rev-vdW-DF2//r²SCAN+rVV10 run on amorphous SiO2 with 4.1 Si-CH3 per nm², etch step (*O)3Si(CH3) + HF(g) → (*O)3SiF + CH4(g) (HF replacing CH3), at a site where one Si atom starts bonded to O at 1.62, O at 1.64, O at 1.67, C at 1.85 Å, 1.45 nm² cell (remark: not checked against measurements; one patch of a glass that a learned potential made; one site of one small amorphous model) finished: adsorption energy E_ads prior to reaction, with negative values for exothermic adsorption = -0.41 eV
rev-vdW-DF2//r²SCAN+rVV10 run on Si0.5Ge0.5(100)-(2×1), with one H on each dimer atom, reaction Si-H* + SiH3(NiPr2) → Si-SiH3* + HNiPr2 (ligand exchange on a hydrogen-ended surface), 1.22 nm² cell (remark: not checked against measurements; one random arrangement of the alloy) finished: E_ads of the unreacted molecule (negative = bound) = -0.45 eV, reaction energy from separated reactants to separated products = -0.06 eV
RPBE//r²SCAN+rVV10 run on uncovered monoclinic WO₃ (001), etch step COF2(g) → COF (on 1 O) + F (on 1 W) (COF2 breaking its C-F bond), surface unit cell of 1.08 nm² (remark: not checked against measurements) finished: adsorption energy E_ads prior to reaction, with negative values for exothermic adsorption = 0.15 eV, energy of reaction, separated reactants to product = 1.24 eV
ωB97M-V//r²SCAN+rVV10 with a CCSD(T) cluster correction run on H-covered Si(001)-2×1, reaction GaCl3(g) + H* → GaCl2* + HCl(g) (exchange with a surface group; the two bonds swap partners) at a surface Si atom, 2.36 nm² cell (remark: not checked against measurements) finished: E_ads of the unreacted molecule (negative = bound) = -0.66 eV, reaction energy from separated reactants to separated products = 0.16 eV, reaction energy ΔE, separated reactants → adsorbed products (before desorption) = -0.17 eV, E_des of the gaseous product = 0.33 eV
rev-vdW-DF2//r²SCAN+rVV10 run on clean Si(001)-(2×1) with a subsurface Ga atom under the reaction site, reaction BH3(g) → BH2* + H* (dissociative adsorption) at the two atoms of one dimer (bare Si and bare Si), surface cell area 2.36 nm² (remark: not checked against measurements) finished: E_ads of the unreacted molecule (negative = bound) = -1.95 eV, product energy referenced to the separated reactants = -1.87 eV
rev-vdW-DF2//r²SCAN+rVV10 run on bare Mo(110) surface, reaction BH3 → BH2* + H* (dissociative adsorption), surface cell area 1.12 nm² (remark: not checked against measurements) finished: E_ads of the unreacted molecule (negative = bound) = -2.97 eV, product energy referenced to the separated reactants = -2.88 eV, product energy referenced to the separated reactants, at the energetically preferred site found = -3.18 eV
ωB97M-V//r²SCAN+rVV10 with a CCSD(T) cluster correction run on Si₀.₇₅Ge₀.₂₅(001) 2×1 surface with spectator H adatoms away from the reaction site, its in-plane lattice fixed to that of Si (−1.0% strain), reaction Si2H6(g) → SiH3* + SiH3* (dissociative adsorption) at the two atoms of one dimer (bare Si and bare Si), surface cell area 2.36 nm² (remark: not checked against measurements; one random arrangement of the alloy) finished: E_ads of the unreacted molecule (negative = bound) = -0.46 eV, product energy referenced to the separated reactants = -2.75 eV
rev-vdW-DF2//r²SCAN+rVV10 run on Si₀.₂₅Ge₀.₇₅ (001) 2x1, clean, fully strained to Si, in-plane strain −3.0%, reaction SiH4(g) → SiH3* + H* (dissociative adsorption) at the two atoms of one dimer (bare Si and bare Si), surface cell area 2.36 nm² (remark: not checked against measurements; one random arrangement of the alloy) finished: E_ads of the unreacted molecule (negative = bound) = -0.29 eV, product energy referenced to the separated reactants = -1.89 eV
RPBE//r²SCAN+rVV10 run on hydroxylated α-Al2O3(0001), with 15.3 bridging OH per nm², reaction O-H* + Hf(OMe)4 → O-Hf(OMe)3* + MeOH (first ligand exchange), 1.37 nm² cell (remark: not checked against measurements) finished: E_ads of the unreacted molecule (negative = bound) = 0.29 eV, reaction energy from separated reactants to separated products = -0.14 eV, energy of the separated products relative to the separated reactants, at the best site found = -0.16 eV, reaction energy ΔE, separated reactants → adsorbed products (before desorption) = -0.03 eV, E_des of the gaseous product = -0.11 eV
RPBE//r²SCAN+rVV10 run on hydroxylated monoclinic HfO2(-111), with 2.3 terminal OH and 2.3 bridging OH per nm², reaction O-H* + Ta(NMe2)5 → O-Ta(NMe2)4* + HNMe2 (first ligand exchange), 1.31 nm² cell (remark: not checked against measurements) finished: E_ads of the unreacted molecule (negative = bound) = 1.22 eV, reaction energy from separated reactants to separated products = 0.40 eV, energy of the separated products relative to the separated reactants, at the best site found = 0.07 eV, reaction energy ΔE, separated reactants → adsorbed products (before desorption) = 0.62 eV, E_des of the gaseous product = -0.22 eV
HSE06-D3(BJ)//r²SCAN+rVV10 with a CCSD(T) cluster correction run on hydrogen-terminated germanium (110) with one Ge-H bond per top-layer atom, etch step (*Ge)(*GeH)2GeH + H2O(g) → (*Ge)(*GeH)2Ge(OH) + H2(g) (H2O replacing H), 1.36 nm² supercell (remark: not checked against measurements) finished: adsorption energy ΔE_ads of the unreacted species (more negative = more strongly bound) = -0.12 eV, reaction energy from separated reactants to separated products = 0.04 eV, energy of the adsorbed products relative to the separated reactants = -0.01 eV, desorption energy of the gas-phase product = 0.05 eV
r²SCAN+rVV10 run on otherwise clean GaN(11-20), reaction H2O(g) + H* → OH* + H2(g) (exchange with a surface group; the molecule's H atom bonds to the surface group's H atom, and the rest of the molecule stays on the surface) at a surface Ga atom, 1.14 nm² surface cell (remark: not checked against measurements) finished: binding energy of the reactant to the surface (negative if bound) = -1.78 eV, reaction energy from separated reactants to separated products = -0.58 eV, ΔE (separated reactants → adsorbed products, before desorption) = -0.74 eV, desorption energy E_des of the gaseous product = 0.16 eV
HSE06-D3(BJ)//r²SCAN+rVV10 run on β-ZrF₄(100) slab, ligand transfer F* + SiCl(CH3)3 → Cl* + SiF(CH3)3, which hands Cl to a top Zr atom (originally bonded to 6 F), surface unit cell of 1.54 nm² (remark: not checked against measurements) finished: adsorption energy E_ads prior to reaction, with negative values for exothermic adsorption = -1.01 eV, reaction energy from the separated reactants to the separated products = -0.12 eV, reaction energy before product desorption, relative to the separated reactants = -0.98 eV, desorption energy (E_des) of the gas-phase product = 0.85 eV
rev-vdW-DF2//r²SCAN+rVV10 run on amorphous AlF3, ligand transfer F* + SiCl2(CH3)2 → Cl* + SiFCl(CH3)2, which hands Cl to a top Al atom (originally bonded to 5 F), 1.39 nm² cell (remark: not checked against measurements; one site of one small amorphous model) finished: adsorption energy E_ads prior to reaction, with negative values for exothermic adsorption = -0.97 eV, reaction energy from the separated reactants to the separated products = -0.10 eV, reaction energy before product desorption, relative to the separated reactants = -0.43 eV, desorption energy (E_des) of the gas-phase product = 0.33 eV
r²SCAN+rVV10 run on hydroxylated rutile-SnO₂(110) carrying 4.7 terminal OH nm⁻² and 4.7 bridging OH nm⁻², reaction (O)2Sn(NMe2)2* + H2O → (O)2Sn(NMe2)(OH)* + HNMe2 (co-reactant's ligand exchange; following O-H* + Sn(NMe2)4 → O-Sn(NMe2)3* + HNMe2 and then O-H* + O-Sn(NMe2)3* → (O)2Sn(NMe2)2* + HNMe2; the grafted Sn is bonded to two O of the surface), surface cell area 1.29 nm² (remark: not checked against measurements; sensitive to the slab's thickness; the starting fragment isn't quite the equation's) finished: E_ads of the unreacted molecule (negative = bound) = -0.88 eV, reaction energy from separated reactants to separated products = -0.15 eV, energy of the separated products relative to the separated reactants, at the best site found = -0.22 eV, reaction energy ΔE, separated reactants → adsorbed products (before desorption) = -1.19 eV, E_des of the gaseous product = 1.04 eV
rev-vdW-DF2//r²SCAN+rVV10 run on bare rutile TiO2(110), reaction MoO2Cl2 → MoO2Cl* + Cl* (dissociative adsorption), 1.15 nm² cell (remark: not checked against measurements; sensitive to the slab's thickness) finished: E_ads of the unreacted molecule (negative = bound) = -1.21 eV, product energy referenced to the separated reactants = -1.65 eV, product energy referenced to the separated reactants, at the energetically preferred site found = -2.09 eV